Computed values

Within SevenNet-0 (machine-learned potential), rhombohedral ZnHfO3 (space group R-3, rhombohedral) is found to have a Voigt–Reuss–Hill shear modulus of 32.77 GPa, an aggregate Young's modulus Y (VRH) of 91.86 GPa, an elastic constant C11 of 264.8 GPa, an elastic constant C12 of 149.3 GPa, an elastic constant C13 of 100.4 GPa and an elastic constant C33 of 200.2 GPa.

tetragonal ZnPd5Al4 (space group P4/mmm, tetragonal) was studied in r2SCAN, where its intrinsic resistivity at 300 K equals 8.9 uOhm cm.

orthorhombic Zr2PtSi2 (space group Immm, orthorhombic) was studied in r2SCAN, where its λep equals 0.336 and its electronic mean free path ℓ at room temperature equals 6.913 nm.

Within HSE06, rhombohedral KMg2BO3Cl2 (space group R32, rhombohedral) is found to have an atomic volume of 21.6 Å³ per atom.

Within MS0, hexagonal Hf2Sn (space group P6_3/mmc, hexagonal) (remark: doubtful) is found to have a DOS within ~0.2 eV of EF of 0.393 states/eV per atom.

Within PET-OMat-S (machine-learned potential), Sn2PbSi (space group I-42d) is found to have a Voigt–Reuss–Hill shear modulus of 21.64 GPa, an aggregate Young's modulus Y (VRH) of 54.51 GPa, an elastic constant C11 of 58.49 GPa, an elastic constant C12 of 28.40 GPa, an elastic constant C13 of 27.49 GPa and an elastic constant C33 of 56.65 GPa.

Within HSE03, AgCu2Sn2 (space group P-6m2) (on the lattice of PdCu2Sn2) is found to have a DOS within ~0.2 eV of EF of 0.324 states/eV per atom.

HfCu4Ga (space group F-43m) was studied in PBEsol, where its E_form equals -0.15 eV atom⁻¹.

tetragonal Sr2BiCl2 (space group I4/mmm, tetragonal) was studied in HSE06, where its theoretical Eg equals 0.00 eV.

monoclinic Ta3NbAsN3 (space group Cm, monoclinic) was studied in PET-OMAD-S (machine-learned potential), where its Voigt–Reuss–Hill shear modulus equals 149.8 GPa, its aggregate Young's modulus Y (VRH) equals 378.7 GPa, its isotropic Poisson ratio (VRH) equals 0.264, its aggregate compressional wave velocity VP equals 6.059 km s⁻¹, its speed of sound (shear waves, polycrystal) equals 3.432 km s⁻¹ and its elastic Debye temperature θD equals 492.4 K.

rhombohedral Cr2O3 (space group R-3c, rhombohedral) was studied in PBEsol (remark: not the ground state), where its largest local spin magnetic moment μ_spin equals 2.561 μ_B. Measurements on Cr2O3 (R-3c) find an ordered moment of 2.76 μB (corundum, for Cr).

Within PBEsol, tetragonal ScGa4N5 (space group I-4m2, tetragonal) is found to have an atomic volume of 11.9 Å³ per atom.

Within r2SCAN, orthorhombic Li2Se (space group Fdd2, orthorhombic) is found to have a lowest zone-center optical phonon frequency (negative if imaginary) of 46.96 1/cm, a one-third of the trace of the high-frequency dielectric tensor of 4.357 and a n_avg (long-wavelength limit, mean over directions) of 2.087.

Within r2SCAN, tetragonal In2NAs (space group P-4m2, tetragonal) ((001) biaxial strain, ε = -2.4%) is found to have an atomic volume of 20.9 Å³ per atom.

orthorhombic TaIr5 (space group Cmmm, orthorhombic) was studied in LDA, where its DOS within ~0.2 eV of EF equals 0.616 states/eV per atom.

Within HSE06+BSE, cubic YScF6 (space group Fm-3m, cubic) is found to have a binding energy of the lowest zero-momentum exciton of 2.997 eV, an energy of the lowest optically active exciton of 7.000 eV and a BSE refractive index at 589 nm of 1.497.

Within r2SCAN, tetragonal Rh2PdZn3 (space group P4/mmm, tetragonal) (at p = 4 GPa) is found to have a (V − V0)/V0 of -2.066 %.

tetragonal BeCu2 (space group I4/mmm, tetragonal) (with the lattice vectors of BeAu2) was studied in PBEsol, where its DOS within ~0.2 eV of EF equals 0.324 states/eV per atom, its avg. Fermi velocity vF equals 8.871 10⁵ m/s, its polarization-averaged intraband plasma energy equals 7.517 eV, its unscreened plasma energy in the basal plane equals 7.489 eV, its unscreened plasma frequency along c equals 7.572 eV and its direction-averaged resistivity scaling figure of merit (ρ0λ) equals 8.448 10⁻¹⁶ Ω m².

Within PBEsol, orthorhombic V6NbMo (space group Amm2, orthorhombic) is found to have an elastic Debye temperature θD of 320.1 K.

Within sX-LDA, zincblende CdTe (applied [110]–[001] shear of +2.25%) is found to have a theoretical Eg of 1.12 eV. Measurements on unstrained CdTe (cubic, F-43m) find a band gap of 1.45 eV.

CoPdNi4 (space group P3m1) (-1.2% uniaxial strain along [11-20]) was studied in SCAN+rVV10, where its magnetization M equals 0.84 μB/atom.

SrRu2SiP (space group I4mm) was studied in r2SCAN, where its atomic volume equals 18.0 Å³ per atom.

trigonal HgZnS2 (space group P3m1, trigonal) was studied in Stillinger-Weber (force field), where its bulk modulus equals 86 GPa.

tetragonal KMg4Bi3 (space group P4/mmm, tetragonal) was studied in AM05, where its CBM effective mass equals 0.05 mₑ.